With DFT-r2SCAN, we obtain for an isolated sheet of WSSe (No. 160) (layer number N = 1) (remark: doubtful) a mean electron mass of 0.36 electron masses.
Calculations on Al2Ga2GeO8 (No. 12) with DFT-PBEsol yield a mean electron mass of 0.34 electron masses.
Calculations on BiSbI6 (R3) with PBEsol+D3 yield a mean electron mass of 0.49 electron masses.
With DFT-PBE, we obtain for BiLi2SbO6 (No. 146) a mean electron mass of 0.46 electron masses.
Calculations on SnMg2SiP4 (No. 82) with DFT-PBE yield a mean electron mass of 0.51 electron masses.
With r2SCAN+rVV10, we obtain for a sheet of ScCl3 (R-3) (4 layers) a mean electron mass of 2.14 electron masses.
With DFT-PBE, we obtain for an isolated sheet of CrSnTe3 a mean electron mass of 0.56 electron masses.
Calculations on AlInO3 (No. 12) with DFT (LDA) yield a mean electron mass of 0.28 electron masses.
Calculations on Cd3ZnTe2Se2 (No. 35) with r2SCAN+D3(BJ) yield a mean electron mass of 0.10 electron masses.
With DFT-PBEsol, we obtain for Ga3AlBe2O8 (No. 6) a mean electron mass of 0.37 electron masses.
With PBE+D3(BJ), we obtain for Pt2Sn2S7Se (No. 8) a mean electron mass of 0.45 electron masses.
Calculations on GaInSc2O6 (No. 146) with DFT-PBEsol yield a mean electron mass of 0.38 electron masses.
Calculations on YLaCl6 (No. 174) with DFT-PBEsol yield a mean electron mass of 2.42 electron masses.
With DFT-PBEsol, we obtain for zinc silicon nitride (ZnSiN2) (No. 160) a mean electron mass of 0.22 electron masses.
With DFT-PBEsol, we obtain for Mg4Zn3O7 (C2/m) a mean electron mass of 0.28 electron masses.
With AM05, we obtain for V2ZnCdO7 (No. 5) a mean electron mass of 1.77 electron masses.
Calculations on ordered Ge0.75Si0.25O2 (No. 10) with rVV10 yield a mean electron mass of 0.26 electron masses.
With DFT-PBEsol, we obtain for Li2SnGeN2O2 (Pc) a mean electron mass of 0.34 electron masses.
With PBE+D3(BJ), we obtain for ZnHgIn4S8 (F-43m) a mean electron mass of 0.09 electron masses.
With DFT-PBEsol, we obtain for GaInCdS4 (No. 40) a mean electron mass of 0.20 electron masses.
Calculations on SnPS3 (No. 148) with r2SCAN+rVV10 (remark: doubtful: differences from other cells or methods may come from unequal k-meshes, smearings or other settings) yield a mean electron mass of 0.94 electron masses.
With r2SCAN+D3(BJ), we obtain for a sheet of 3R-WS2 (R3m) (3 layers) a mean electron mass of 0.30 electron masses.
Calculations on ordered InSe0.5S0.5 (No. 164) with r2SCAN+D4 yield a mean electron mass of 0.15 electron masses.
With DFT-PBE, we obtain for ordered Sc0.5In0.5N (No. 166) a mean electron mass of 0.41 electron masses.
With DFT-PBEsol, we obtain for ZnSc2S4 (Fd-3m) a mean electron mass of 0.24 electron masses.
With PBE+D3(BJ), we obtain for a sheet of Sb4SeTe5 (Cm) (1 layer) a mean electron mass of 0.11 electron masses.
Calculations on NbTaLiNaO6 (No. 146) with DFT-PBEsol yield a mean electron mass of 1.15 electron masses.
With PBE+D3, we obtain for an isolated sheet of GaTeCl (No. 58) (2 monolayers) a mean electron mass of 0.31 electron masses.
Calculations on an isolated sheet of ordered GaTe0.5Se0.5 (No. 160) (3 monolayers) with optB88-vdW yield a mean electron mass of 0.14 electron masses.
Calculations on Zn3PbBa2O6 (No. 5) with DFT-PBE yield a mean electron mass of 0.65 electron masses.
Calculations on Bi8NaKO12I2 (No. 71) with DFT-r2SCAN yield a mean electron mass of 0.35 electron masses.
With rSCAN, we obtain for ordered RuGe0.5Si0.5 (No. 4) (remark: doubtful: the gap is so narrow that the bands may be inverted) a mean electron mass of 1.10 electron masses.